First-principles data

## HfSn3S2Se6 (P3m1)
SevenNet-l3i5+D3(BJ) (machine-learned potential) results
volume: 24.9 Å3/atom

## Ga$_{4}$SSe$_{2}$Te$_{3}$, atomically thin sheet
HSE06@PBE results
remark: doubtful
E$_{vac}$ − E$_{CBM}$: 3.94 eV